At the PBEsol on rescaled r2SCAN geometries level, the substitutional Ti-Cl pair (both on Mo sites) in molybdenum (Im-3m) (separated by 4.15 Å, their lattice sites by 4.46 Å, 2 host atoms adjacent to both, 108-site supercell) (remark: the same calculation in r2SCAN missed its lab check on indium's pairs in Cu and Ag) shows a binding energy (positive if they attract) of 0.007 eV.